Computed values

| Crystal | Case | Functional | Remark | Result |
|---|---|---|---|---|
| bilayer of a-Hf₀.₅Zr₀.₅O₂ on top of a-SiO₂ | interstitial H (charge +1; 4.6 Å into the amorphous Hf0.5Zr0.5O2 from the interface; nearest its centre are H at 0.0 Å, O at 1.0 Å and O at 2.2 Å) in a stack | PBEsol on HSE06 geometries | atoms' shifts narrowly missed their lab check; one small model of the interface | defect-induced initial-state ΔEB(O 1s) for one atom at a distance of 1.0 Å from the defect center 1.63 eV; defect-induced initial-state ΔEB(O 1s) for one atom at a distance of 2.2 Å from the defect center 0.25 eV; defect-induced initial-state ΔEB(O 1s) for one atom at a distance of 2.3 Å from the defect center 0.23 eV; defect-induced initial-state ΔEB(O 1s) for one atom at a distance of 2.4 Å from the defect center 0.21 eV; defect-induced initial-state ΔEB(O 1s) for one atom at a distance of 2.7 Å from the defect center 0.22 eV; defect-induced initial-state Hf 4f binding-energy shift for one atom 2.7 Å from the defect center (lower-valued of 2 site types at that distance) 0.34 eV |
| Ge(001)–Al₂O₃ interface | O vacancy (charge 0; 3.5 Å into the amorphous Al2O3 from the interface; nearest its centre are Al at 1.5 Å, Al at 1.7 Å and Al at 2.3 Å) in a stack | PBEsol on HSE06 geometries | atoms' shifts narrowly missed their lab check; one small model of the interface | defect-induced initial-state ΔEB(O 1s) for one atom at a distance of 3.4 Å from the defect center -0.02 eV; defect-induced initial-state ΔEB(Al 2p) for one atom at a distance of 3.5 Å from the defect center 0.16 eV; defect-induced initial-state ΔEB(Al 2p) for one atom at a distance of 3.6 Å from the defect center 0.17 eV; defect-induced initial-state ΔEB(Al 2p) for one atom at a distance of 3.7 Å from the defect center -0.04 eV |
| amorphous SiO2 on amorphous InGaZnO4 (model 2) | interstitial H (charge +1; 2.8 Å into the amorphous SiO2 from the interface; nearest its centre are H at 0.0 Å, O at 1.0 Å and Si at 2.3 Å) in a stack | PBEsol on HSE06 geometries | atoms' shifts narrowly missed their lab check; one small model of the interface | defect-induced initial-state ΔEB(O 1s) for one atom at a distance of 1.0 Å from the defect center 2.93 eV; defect-induced initial-state ΔEB(Si 2p) for one atom at a distance of 2.3 Å from the defect center 1.33 eV; defect-induced initial-state ΔEB(O 1s) for one atom at a distance of 2.4 Å from the defect center 0.74 eV; defect-induced initial-state ΔEB(In 3d) for one atom at a distance of 3.0 Å from the defect center 0.89 eV; defect-induced initial-state ΔEB(O 1s) for one atom at a distance of 3.0 Å from the defect center 0.87 eV; change in O 1s binding energy on introducing the defect (initial-state model, single-atom value, 3rd highest among 3 kinds of site 3.1 Å from the defect centre) 0.48 eV |
| o-Hf₀.₅Zr₀.₅O₂ layer with TiN(111) contacts on both sides and a surplus of 5.6 O atoms per nm² | O vacancy (1.5 Å outside the electrode's outer plane that the polarization points towards; nearest its centre are N at 0.0 Å, Hf at 2.1 Å and Ti at 2.1 Å) in a stack | PBEsol on r2SCAN geometries | atoms' shifts narrowly missed their lab check; one small model of the interface; the oxide has a head-to-head domain wall; includes a wider rearrangement of the stack; atoms move off their sites | defect-induced initial-state ΔEB(O 1s) for one atom at a distance of 3.3 Å from the defect center -0.13 eV; defect-induced initial-state ΔEB(O 1s) for one atom at a distance of 3.4 Å from the defect center -0.08 eV |
| Hf₀.₅Zr₀.₅O₂/SiO₂/(001) Si heterostructure | O vacancy (charge 0; 0.8 Å into the amorphous SiO2 from the SiO2/Hf0.5Zr0.5O2 interface nearest the channel's lower face; nearest its centre are O at 0.8 Å, Si at 2.1 Å and Hf at 2.2 Å) in a stack | PBEsol on HSE06 geometries | atoms' shifts narrowly missed their lab check; one small model of the interface; atoms move off their sites | initial-state O 1s core-level shift (CLS) in binding energy due to the defect for a single atom at 3.3 Å from its centre (higher in value of 2 inequivalent sites there) 0.11 eV; defect-induced initial-state ΔEB(Si 2p) for one atom at a distance of 3.3 Å from the defect center -0.02 eV; defect-induced initial-state ΔEB(Si 2p) for one atom at a distance of 3.4 Å from the defect center 0.04 eV; defect-induced initial-state ΔEB(Si 2p) for one atom at a distance of 3.9 Å from the defect center -0.65 eV; defect-induced initial-state ΔEB(O 1s) for one atom at a distance of 3.9 Å from the defect center 0.00 eV |
| amorphous HfO₂ capacitor with TiN(001) electrodes | Ti on Hf's site (2.1 Å into the amorphous HfO2 from the electrode's outer plane; nearest its centre are Ti at 0.0 Å, O at 1.9 Å and N at 2.0 Å) in a stack | PBEsol on r2SCAN geometries | atoms' shifts narrowly missed their lab check; one small model of the interface; the stack has a lower, rebuilt form | defect-induced initial-state ΔEB(O 1s) for one atom at a distance of 1.9 Å from the defect center 0.12 eV; defect-induced initial-state ΔEB(N 1s) for one atom at a distance of 2.0 Å from the defect center 0.17 eV; defect-induced initial-state ΔEB(O 1s) for one atom at a distance of 2.1 Å from the defect center -0.12 eV; defect-induced initial-state O 1s binding-energy shift for one atom 2.2 Å from the defect center (lower-valued of 2 site types at that distance) -0.33 eV; mean initial-state O 1s core-electron binding energy shift (ΔCEBE) induced by the defect on 2 atoms lying 2.2 Å from its centre, the higher in value of 2 classes at that radius -0.13 eV; defect-induced initial-state ΔEB(Ti 2p) for one atom at a distance of 2.8 Å from the defect center -0.02 eV |
| Si(001)–HfO₂ interface | O vacancy (charge +2; 6.6 Å into the amorphous HfO2 from the interface; nearest its centre are O at 1.9 Å, Hf at 2.1 Å and Hf at 2.4 Å) in a stack | PBEsol on HSE06 geometries | atoms' shifts narrowly missed their lab check; one small model of the interface | defect-induced initial-state ΔEB(O 1s) for one atom at a distance of 1.9 Å from the defect center 0.70 eV; defect-induced initial-state ΔEB(Hf 4f) for one atom at a distance of 2.1 Å from the defect center 0.62 eV; defect-induced initial-state ΔEB(Hf 4f) for one atom at a distance of 2.4 Å from the defect center 0.14 eV; defect-induced initial-state O 1s binding-energy shift for one atom 2.5 Å from the defect center (lower-valued of 2 site types at that distance) 0.23 eV; initial-state O 1s core-level shift (CLS) in binding energy due to the defect for a single atom at 2.5 Å from its centre (higher in value of 2 inequivalent sites there) 0.41 eV; defect-induced initial-state ΔEB(O 1s) for one atom at a distance of 2.8 Å from the defect center 0.34 eV |
| SiO₂/Al₀.₂₅Ga₀.₇₅N system (polar Al₀.₂₅Ga₀.₇₅N orientations) | N dangling bond (backed by two Al and one Ga) with O in place of the N (charge 0; 1.0 Å into the Al0.25Ga0.75N from the interface at the N face (000-1) of Al0.25Ga0.75N; nearest its centre are O at 0.0 Å, Al at 1.8 Å and Al at 1.8 Å) in a stack | PBEsol on HSE06 geometries | atoms' shifts narrowly missed their lab check; one small model of the interface | initial-state O 1s core-level shift (CLS) in binding energy due to the defect for a single atom at 3.0 Å from its centre (higher in value of 2 inequivalent sites there) -0.04 eV; mean initial-state N 1s core-level shift (CLS) in binding energy due to the defect for 3 atoms at 3.1 Å from its centre 0.02 eV; defect-induced initial-state N 1s binding-energy shift for one atom 3.2 Å from the defect center (lower-valued of 2 site types at that distance) 0.02 eV; initial-state N 1s core-level shift (CLS) in binding energy due to the defect for a single atom at 3.2 Å from its centre (higher in value of 2 inequivalent sites there) 0.13 eV; defect-induced initial-state ΔEB(N 1s) for one atom at a distance of 3.3 Å from the defect center 0.14 eV; defect-induced initial-state ΔEB(O 1s) for one atom at a distance of 3.5 Å from the defect center -0.03 eV |
| Si(110)–SiO₂ interface | Si dangling bond (backed by two O and one Si) with As in place of the Si (charge 0; 1.5 Å into the amorphous SiO2 from the interface; nearest its centre are As at 0.0 Å, O at 1.8 Å and O at 1.8 Å) in a stack | PBEsol on HSE06 geometries | atoms' shifts narrowly missed their lab check; one small model of the interface | mean initial-state O 1s core-level shift (CLS) in binding energy due to the defect for 2 atoms at 1.8 Å from its centre 0.03 eV; defect-induced initial-state ΔEB(Si 2p) for one atom at a distance of 2.4 Å from the defect center 0.20 eV; defect-induced initial-state ΔEB(Si 2p) for one atom at a distance of 3.2 Å from the defect center -0.08 eV; defect-induced initial-state ΔEB(Si 2p) for one atom at a distance of 3.3 Å from the defect center -0.07 eV; mean initial-state O 1s core-level shift (CLS) in binding energy due to the defect for 2 atoms at 3.4 Å from its centre 0.06 eV; defect-induced initial-state ΔEB(Si 2p) for one atom at a distance of 3.5 Å from the defect center 0.02 eV |
| amorphous ZrO2 on amorphous Al2O3 | O vacancy (charge +1; spin moment 1 μB; 5.7 Å into the amorphous ZrO2 from the interface; nearest its centre are Zr at 2.1 Å, Zr at 2.1 Å and Zr at 2.2 Å) in a stack | PBEsol on HSE06 geometries | atoms' shifts narrowly missed their lab check; one small model of the interface | initial-state O 1s core-level shift (CLS) in binding energy due to the defect for a single atom at 3.5 Å from its centre (higher in value of 2 inequivalent sites there) 0.19 eV; defect-induced initial-state ΔEB(O 1s) for one atom at a distance of 3.6 Å from the defect center 0.11 eV; defect-induced initial-state ΔEB(O 1s) for one atom at a distance of 3.8 Å from the defect center 0.25 eV; defect-induced initial-state O 1s binding-energy shift for one atom 3.9 Å from the defect center (lower-valued of 2 site types at that distance) 0.13 eV; initial-state O 1s core-level shift (CLS) in binding energy due to the defect for a single atom at 3.9 Å from its centre (higher in value of 2 inequivalent sites there) 0.19 eV |
| monoclinic HfO2(001) on amorphous SiO2 | O vacancy (charge -2; 2.5 Å into the monoclinic HfO2 from the interface; nearest its centre are Hf at 1.8 Å, Hf at 2.0 Å and Hf at 2.2 Å) in a stack | PBEsol on HSE06 geometries | atoms' shifts narrowly missed their lab check; one small model of the interface | initial-state O 1s core-level shift (CLS) in binding energy due to the defect for a single atom at 2.6 Å from its centre (higher in value of 2 inequivalent sites there) -0.38 eV; defect-induced initial-state O 1s binding-energy shift for one atom 2.8 Å from the defect center (lower-valued of 2 site types at that distance) -0.67 eV; initial-state O 1s core-level shift (CLS) in binding energy due to the defect for a single atom at 2.8 Å from its centre (higher in value of 2 inequivalent sites there) -0.61 eV; mean initial-state O 1s core-level shift (CLS) in binding energy due to the defect for 2 atoms at 3.1 Å from its centre -0.47 eV; defect-induced initial-state ΔEB(O 1s) for one atom at a distance of 3.4 Å from the defect center -0.56 eV; defect-induced initial-state ΔEB(O 1s) for one atom at a distance of 3.5 Å from the defect center -0.53 eV |